{"compound": "BaB2SiTe6", "space_group": "P1", "system": "on the lattice of BaB2SiSe6", "method": "GGA-PBEsol", "minimum optical phonon frequency ω_min at the Γ point (imaginary modes negative) [1/cm]": 58.28}
{"compound": "Ti3Zn2Al", "space_group": "P4/mmm", "method": "GGA-PBEsol", "minimum optical phonon frequency ω_min at the Γ point (imaginary modes negative) [1/cm]": 113.0, "ab-plane electron-phonon resistivity at 300 K [micro-ohm cm]": 21.88, "phonon contribution to the c-axis resistivity at 300 K [micro-ohm cm]": 50.76, "λ": 0.377, "electron mean free path at 300 K [nm]": 4.503}
{"compound": "D0a TiCu3", "system": "uniaxially strained by -1% along [010]", "method": "EAM (force field)", "minimum optical phonon frequency ω_min at the Γ point (imaginary modes negative) [1/cm]": 75.79}
{"compound": "Ba3Ti2O7", "space_group": "Fmm2", "system": "at 2.5 GPa", "method": "GGA-PBEsol", "minimum optical phonon frequency ω_min at the Γ point (imaginary modes negative) [1/cm]": 75.92, "average electronic part of the relative permittivity": 5.631, "orientationally averaged refractive index in the long-wavelength limit": 2.373}
{"compound": "Hf4AlSiC2", "space_group": "P-6m2", "method": "GGA-PBEsol", "minimum optical phonon frequency ω_min at the Γ point (imaginary modes negative) [1/cm]": 59.12, "ab-plane electron-phonon resistivity at 300 K [micro-ohm cm]": 22.91, "phonon contribution to the c-axis resistivity at 300 K [micro-ohm cm]": 32.51, "λ": 0.375, "electron mean free path at 300 K [nm]": 7.223}
{"compound": "Ni2AlSi2", "space_group": "P-3m1", "method": "GGA-PBEsol", "minimum optical phonon frequency ω_min at the Γ point (imaginary modes negative) [1/cm]": 100.2}
{"compound": "ordered PbS0.5Se0.5", "space_group": "C2/m", "system": "(001) plane strained biaxially by -1%", "method": "PET-OMAD-S (machine-learned potential)", "minimum optical phonon frequency ω_min at the Γ point (imaginary modes negative) [1/cm]": 39.86}
{"compound": "SnGeSi", "space_group": "Imm2", "method": "LDA", "minimum optical phonon frequency ω_min at the Γ point (imaginary modes negative) [1/cm]": 55.81}
{"compound": "Lu2RuNi3", "space_group": "R-3m", "system": "(10-10) plane strained biaxially by -2.4%", "method": "HSE", "minimum optical phonon frequency ω_min at the Γ point (imaginary modes negative) [1/cm]": 93.42}
{"compound": "NbMoN", "space_group": "P4/nmm", "system": "-2% biaxial strain in the (001) plane", "method": "MACE-MPA-0 (machine-learned potential)", "minimum optical phonon frequency ω_min at the Γ point (imaginary modes negative) [1/cm]": 99.19}
{"compound": "ordered Cd0.2Zn0.8Se", "space_group": "R3m", "system": "(0001) biaxial strain, ε∥ = -2.25%, ε⊥ = 0", "method": "PET-MAD-S 1.6 (machine-learned potential)", "minimum optical phonon frequency ω_min at the Γ point (imaginary modes negative) [1/cm]": 28.70}
{"compound": "NbSe2Br2", "space_group": "C2/m", "system": "at the lattice parameters of NbSe2I2", "method": "PET-OMAD-S+D3(BJ) (machine-learned potential)", "remark": "doubtful: it relaxed to a cell whose proportions differ from the given one's by over 8%", "minimum optical phonon frequency ω_min at the Γ point (imaginary modes negative) [1/cm]": 48.53}
{"compound": "ZrNbVN3", "space_group": "P6322", "method": "MACE-MPA-0 (machine-learned potential)", "minimum optical phonon frequency ω_min at the Γ point (imaginary modes negative) [1/cm]": 106.0}
{"compound": "A15 Ta3Au", "space_group": "Pm-3n", "method": "MACE-MPA-0 (machine-learned potential)", "minimum optical phonon frequency ω_min at the Γ point (imaginary modes negative) [1/cm]": 52.90}
{"compound": "Hg4Zn2S3Se3", "space_group": "P3m1", "system": "-0.75% biaxial strain in the (0001) plane", "method": "Stillinger-Weber (force field)", "minimum optical phonon frequency ω_min at the Γ point (imaginary modes negative) [1/cm]": 26.98}
{"compound": "NiPtF6", "space_group": "R-3", "system": "+1.5% biaxial strain in the (10-10) plane", "method": "GGA-PBEsol", "minimum optical phonon frequency ω_min at the Γ point (imaginary modes negative) [1/cm]": 140.3}